compound, space group, system, functional, remark, result
W2C, P-31m, "Au on C's site, the lowest of the inequivalent sites, rich limits set by the pure elements or spontaneous vacancies, ignoring other compounds", r2SCAN meta-GGA, not checked against measurements, heat of solution of bulk gold at the W-rich limit 5.92 eV; heat of solution of bulk gold at the C-rich limit 6.00 eV
CuAl2, I4/mcm, Sb on Cu's site, RPBE on r2SCAN geometries, not checked against measurements, dissolution energy of Sb with elemental bulk Sb and Cu as reference states 2.09 eV
Ni2Al3, P-3m1, "Sn-on-Ni substitution (Sn_Ni), element-rich limits at μi = μi(pure element) or where a vacancy formation energy reaches zero, other compounds neglected", optB86b-vdW on r2SCAN geometries, not checked against measurements, heat of solution of bulk tin at the Ni-rich limit 3.09 eV; heat of solution of bulk tin at the Al-rich limit 1.55 eV
niobium disilicide, P6_222, Hf-on-Nb substitution (Hf_Nb), optB86b-vdW on r2SCAN geometries, not checked against measurements, dissolution energy of Hf with elemental bulk Hf and Nb as reference states 0.12 eV
titanium disilicide, Cmcm, "Al-on-Si substitution (Al_Si), most stable of the symmetry-inequivalent sites, chemical-potential limits from the pure elements or the onset of spontaneous vacancies, other compounds neglected", RPBE on r2SCAN geometries, not checked against measurements, heat of solution of bulk aluminum at the Ti-rich limit -0.78 eV; heat of solution of bulk aluminum at the Si-rich limit -0.09 eV
NiAl, Pm-3m, Bi on Ni's site, optB86b-vdW on r2SCAN geometries, not checked against measurements; may not be converged with the cell's size, dissolution energy of Bi with elemental bulk Bi and Ni as reference states 5.25 eV
IrAl, Pm-3m, Cd-on-Al substitution (Cd_Al), r2SCAN meta-GGA, not checked against measurements; the ideal crystal is unstable in this method, dissolution energy of Cd with elemental bulk Cd and Al as reference states 2.50 eV
hafnium carbide, Fm-3m, "Rh-on-C substitution (Rh_C), element-rich limits at μi = μi(pure element) or where a vacancy formation energy reaches zero, other compounds neglected", optB86b-vdW on r2SCAN geometries, not checked against measurements, heat of solution of bulk rhodium at the Hf-rich limit 3.46 eV; heat of solution of bulk rhodium at the C-rich limit 4.88 eV
niobium diboride, P6/mmm, Be-on-B substitution (Be_B), RPBE on r2SCAN geometries, not checked against measurements, dissolution energy of Be with elemental bulk Be and B as reference states 0.00 eV
tantalum, P4_2/mnm, "substitutional Ir (Ir_Ta), lowest-energy inequivalent site", optB86b-vdW on r2SCAN geometries, not checked against measurements, E_sol(Ir) vs. bulk Ir -1.92 eV
tantalum hemicarbide, P-3m1, "Be-on-C substitution (Be_C), element-rich limits at μi = μi(pure element) or where a vacancy formation energy reaches zero, other compounds neglected", r2SCAN meta-GGA, not checked against measurements, heat of solution of bulk beryllium at the Ta-rich limit 1.23 eV; heat of solution of bulk beryllium at the C-rich limit 3.42 eV
an extra Ni atom in amorphous SrTiO3, -, "charge 0, mean over cells' lowest sites", HSE06 on r2SCAN geometries, not checked against measurements; a learned potential made the glass, solution energy relative to an isolated Ni atom -1.82 eV